Simulation summary

crystal & system & method & remark & result \\
\hline
amorphous In-Ga mixed oxide with a molar In-to-Ga ratio of 1:5 & O atom (bonded to 3 Ga; to 1 In and 3 Ga without the defect; 2.81 Å from the defect) at an O vacancy (charge +2; the missing O was bonded to 3 Ga; nearest metals Ga at 2.1 Å, Ga at 2.5 Å, Ga at 2.8 Å, Ga at 3.1 Å and Ga at 3.2 Å) & r²SCAN & such values missed their lab check; a learned potential made the glass & oxygen-17 quadrupolar coupling C_Q 2.56 MHz; EFG asymmetry parameter η 0.34 \\
amorphous multicomponent oxide with In, Ga and Zn cations in a mole ratio of 1:3:2 & O atom (bonded to 2 Ga and 2 Zn; 3.33 Å from the defect) at interstitial H (charge -1; as a hydroxyl; nearest metals Ga at 2.4 Å, Zn at 2.5 Å, In at 2.6 Å, Zn at 2.8 Å and Zn at 2.8 Å) & LAK on r²SCAN geometries & such values missed their lab check; a learned potential made the glass; metals trap two of the electrons, and in HSE06 such forms are almost never as stable as charge +1 & oxygen-17 quadrupolar coupling C_Q -2.98 MHz \\
amorphous In-Zn mixed oxide with a molar In-to-Zn ratio of 1:3 & O atom (bonded to 1 In and 3 Zn; 3.57 Å from the defect) at interstitial H (charge +1; as a hydroxyl; nearest metals Zn at 2.2 Å, Zn at 2.3 Å, Zn at 2.5 Å, Zn at 2.7 Å and Zn at 2.7 Å) & LAK on r²SCAN geometries & such values missed their lab check; a learned potential made the glass & oxygen-17 quadrupolar coupling C_Q 0.78 MHz \\
amorphous In-Zn mixed oxide with a molar In-to-Zn ratio of 1:1 & O atom (bonded to 4 In; to 3 In without the defect; 3.82 Å from the defect) at interstitial H (charge -1; as a hydroxyl; nearest metals Zn at 2.6 Å, Zn at 2.6 Å, In at 2.7 Å, In at 2.7 Å and Zn at 3.0 Å) & r²SCAN & such values missed their lab check; a learned potential made the glass; it may ionize in a larger cell; metals trap two of the electrons, and in HSE06 such forms are almost never as stable as charge +1; includes a lasting rearrangement of the glass & oxygen-17 quadrupolar coupling C_Q 4.16 MHz; EFG asymmetry parameter η 0.21 \\
amorphous multicomponent oxide with In, Ga and Zn cations in a mole ratio of 10:1:1 & O atom (neighbours Ga at 1.84 Å (which has 4 O), In at 2.02 Å (6 O), In at 2.10 Å (6 O); 2.98 Å from the defect) at an O vacancy (charge 0; the missing O was bonded to 2 Ga and 1 Zn; nearest metals Ga at 1.5 Å, Ga at 1.7 Å, Zn at 2.1 Å, Ga at 3.2 Å and In at 3.5 Å) & r²SCAN & such values missed their lab check; a learned potential made the glass; it may ionize in a larger cell & oxygen-17 quadrupolar coupling C_Q 5.11 MHz; EFG asymmetry parameter η 0.67 \\
amorphous Ga-Zn mixed oxide with a molar Ga-to-Zn ratio of 2:1 & O atom (bonded to 2 Ga and 1 Zn; 2.71 Å from the defect) at an O vacancy holding one H (charge -1; as H on metal; the missing O was bonded to 2 Ga and 1 Zn; nearest metals Ga at 1.8 Å, Ga at 1.9 Å, Ga at 3.1 Å, Ga at 3.1 Å and Zn at 3.3 Å) & LAK on r²SCAN geometries & such values missed their lab check; a learned potential made the glass; metals trap two of the electrons & oxygen-17 quadrupolar coupling C_Q 5.62 MHz \\
amorphous In-Ga mixed oxide with a molar In-to-Ga ratio of 1:1 & O atom (bonded to 2 In and 1 Ga; to 3 In and 1 Ga without the defect; 1.94 Å from the defect) at an O vacancy (charge +2; the missing O was bonded to 2 In and 1 Ga; nearest metals In at 2.1 Å, In at 2.7 Å, Ga at 3.0 Å, Ga at 3.0 Å and Ga at 3.2 Å) & r²SCAN & such values missed their lab check; a learned potential made the glass; includes a lasting rearrangement of the glass & oxygen-17 quadrupolar coupling C_Q 4.93 MHz; EFG asymmetry parameter η 0.42 \\
amorphous InGaZnO$_4$ generated with a cooling rate of 270 K/ps & O atom (bonded to 3 Ga; 3.14 Å from the defect) at interstitial H (charge +1; as a hydroxyl; nearest metals Zn at 2.3 Å, Zn at 2.5 Å, Ga at 2.7 Å, Ga at 3.0 Å and In at 3.0 Å) & r²SCAN & such values missed their lab check; a learned potential made the glass & oxygen-17 quadrupolar coupling C_Q 5.92 MHz; EFG asymmetry parameter η 0.35 \\
amorphous Ga-Zn mixed oxide with a molar Ga-to-Zn ratio of 5:1 & O atom (bonded to 2 Ga and 1 Zn at 1.83 to 1.88 Å), defect-free, quenched sample 8 & LAK on r²SCAN geometries & such values missed their lab check; a learned potential made the glass & oxygen-17 quadrupolar coupling C_Q 4.41 MHz \\
amorphous In-Ga oxide (In:Ga = 2:1) & O atom (bonded to 4 In at 2.08 to 2.24 Å), defect-free, quenched sample 5 & LAK on r²SCAN geometries & such values missed their lab check; a learned potential made the glass & oxygen-17 quadrupolar coupling C_Q 2.25 MHz \\
amorphous multicomponent oxide with In, Ga and Zn cations in a mole ratio of 1:2:1 & O atom (bonded to 2 In and 1 Ga; 3.41 Å from the defect) at an O vacancy holding two H (charge +2; as one H on metal and a hydroxyl; the missing O was bonded to 2 In, 1 Ga and 1 Zn; nearest metals Zn at 2.0 Å, In at 2.2 Å, In at 2.3 Å, Ga at 2.5 Å and In at 3.4 Å) & r²SCAN & such values missed their lab check; a learned potential made the glass & oxygen-17 quadrupolar coupling C_Q 4.81 MHz; EFG asymmetry parameter η 0.65 \\
amorphous In-Ga mixed oxide with a molar In-to-Ga ratio of 1:2 & O atom (bonded to 3 In and 1 Ga at 1.93 to 2.35 Å), defect-free, quenched sample 3 & LAK on r²SCAN geometries & such values missed their lab check; a learned potential made the glass; the sign means little, as η is near 1 & oxygen-17 quadrupolar coupling C_Q -1.29 MHz \\
amorphous multicomponent oxide with In, Ga and Zn cations in a mole ratio of 3:2:1 & O atom (bonded to 2 Ga and 1 Zn at 1.81 to 2.02 Å), defect-free, quenched sample 4 & LAK on r²SCAN geometries & such values missed their lab check; a learned potential made the glass & oxygen-17 quadrupolar coupling C_Q 5.12 MHz \\
a-Ga$_2$O$_3$ & O atom (bonded to 3 Ga; 3.06 Å from the defect) at an O vacancy (charge 0; the missing O was bonded to 3 Ga; nearest metals Ga at 1.4 Å, Ga at 1.7 Å, Ga at 2.3 Å, Ga at 3.3 Å and Ga at 3.4 Å) & LAK on r²SCAN geometries & such values missed their lab check; a learned potential made the glass; includes a lasting rearrangement of the glass & oxygen-17 quadrupolar coupling C_Q 4.62 MHz \\
amorphous multicomponent oxide with In, Ga and Zn cations in a mole ratio of 2:3:1 & O atom (bonded to 2 In and 1 Ga; 3.70 Å from the defect) at an O vacancy holding one H (charge +1; as H on metal; the missing O was bonded to 2 In and 2 Ga; nearest metals Ga at 1.9 Å, Ga at 2.4 Å, In at 2.4 Å, In at 2.8 Å and In at 3.4 Å) & HSE06 on r²SCAN geometries & such values missed their lab check; a learned potential made the glass & oxygen-17 quadrupolar coupling C_Q 6.77 MHz \\
amorphous Ga-Zn mixed oxide with a molar Ga-to-Zn ratio of 1:1 & O atom (bonded to 2 Ga and 1 Zn; 2.95 Å from the defect) at an O vacancy holding two H (charge 0; as two H on metals; the missing O was bonded to 1 Ga and 2 Zn; nearest metals Ga at 1.8 Å, Zn at 2.0 Å, Zn at 2.1 Å, Zn at 2.8 Å and Zn at 3.7 Å) & LAK on r²SCAN geometries & such values missed their lab check; a learned potential made the glass; the sign means little, as η is near 1 & oxygen-17 quadrupolar coupling C_Q 4.81 MHz \\
amorphous In-Zn mixed oxide with a molar In-to-Zn ratio of 2:1 & O atom (bonded to 1 In and 3 Zn; to 2 In and 2 Zn without the defect; 3.23 Å from the defect) at interstitial H (charge -1; as H on metal; nearest metals Zn at 1.7 Å, In at 1.9 Å, Zn at 2.8 Å, Zn at 3.0 Å and Zn at 3.4 Å) & HSE06 on r²SCAN geometries & such values missed their lab check; a learned potential made the glass; usually not the lowest form at this charge; includes a lasting rearrangement of the glass; the sign means little, as η is near 1 & oxygen-17 quadrupolar coupling C_Q 1.99 MHz \\
amorphous In-Ga-Zn oxide (In:Ga:Zn = 2:1:3) & O atom (bonded to 2 In and 2 Zn; 2.38 Å from the defect) at an O vacancy holding two H (charge 0; as two H on metals; the missing O was bonded to 4 In; nearest metals In at 2.2 Å, In at 2.3 Å, In at 2.4 Å, In at 2.8 Å and Zn at 3.0 Å) & HSE06 on r²SCAN geometries & such values missed their lab check; a learned potential made the glass & oxygen-17 quadrupolar coupling C_Q 2.66 MHz \\
amorphous multicomponent oxide with In, Ga and Zn cations in a mole ratio of 1:4:1 & O atom (bonded to 1 In and 2 Ga; 2.76 Å from the defect) at an O vacancy holding one H (charge +1; as H on metal; the missing O was bonded to 1 In, 2 Ga and 1 Zn; nearest metals Ga at 1.8 Å, In at 2.3 Å, Ga at 2.8 Å, Zn at 2.9 Å and Zn at 3.2 Å) & r²SCAN & such values missed their lab check; a learned potential made the glass & oxygen-17 quadrupolar coupling C_Q -3.41 MHz; EFG asymmetry parameter η 0.86 \\
amorphous In-Zn oxide (In:Zn = 1:2) & O atom (bonded to 1 In and 3 Zn at 1.91 to 2.12 Å) (the lower in coupling of 2 such), defect-free, quenched sample 7 & LAK on r²SCAN geometries & such values missed their lab check; a learned potential made the glass & oxygen-17 quadrupolar coupling C_Q 2.75 MHz \\
amorphous In-Ga-Zn oxide (In:Ga:Zn = 5:1:3) & O atom (bonded to 2 In and 2 Zn; 3.23 Å from the defect) at an O vacancy (charge 0; the missing O was bonded to 1 In, 1 Ga and 1 Zn; nearest metals Ga at 1.4 Å, Zn at 1.6 Å, In at 2.1 Å, Zn at 3.3 Å and Zn at 3.4 Å) & r²SCAN & such values missed their lab check; a learned potential made the glass & oxygen-17 quadrupolar coupling C_Q -1.59 MHz; EFG asymmetry parameter η 0.78 \\
amorphous In-Zn mixed oxide with a molar In-to-Zn ratio of 5:1 & O atom (bonded to 2 In and 2 Zn; 3.90 Å from the defect) at interstitial H (charge +1; as a hydroxyl; nearest metals Zn at 2.5 Å, In at 2.6 Å, In at 2.6 Å, In at 3.0 Å and Zn at 3.2 Å) & HSE06 on r²SCAN geometries & such values missed their lab check; a learned potential made the glass & oxygen-17 quadrupolar coupling C_Q 2.43 MHz \\
amorphous multicomponent oxide with In, Ga and Zn cations in a mole ratio of 5:1:6 & O atom (neighbours Zn at 1.88 Å (which has 4 O), Zn at 1.95 Å (4 O), In at 2.14 Å (4 O); 2.34 Å from the defect) at an O vacancy with one H 2.6 Å away (charge -1; as H on metal; the missing O was bonded to 2 In and 2 Zn; the metals nearest to the vacant site are In at 1.6 Å, In at 1.9 Å, Zn at 2.6 Å, Zn at 2.7 Å and Zn at 2.9 Å) & r²SCAN & such values missed their lab check; a learned potential made the glass; it may ionize in a larger cell; metals trap two of the electrons, and in HSE06 such forms are almost never as stable as charge +1 & oxygen-17 quadrupolar coupling C_Q 4.37 MHz; EFG asymmetry parameter η 0.32 \\
amorphous Ga-Zn mixed oxide with a molar Ga-to-Zn ratio of 1:5 & O atom (bonded to 1 Ga and 3 Zn; 3.49 Å from the defect) at an O vacancy (charge 0; the missing O was bonded to 1 Ga and 2 Zn; nearest metals Zn at 1.6 Å, Zn at 1.6 Å, Ga at 2.4 Å, Zn at 2.7 Å and Zn at 2.8 Å) & LAK on r²SCAN geometries & such values missed their lab check; a learned potential made the glass; the sign means little, as η is near 1 & oxygen-17 quadrupolar coupling C_Q 3.13 MHz \\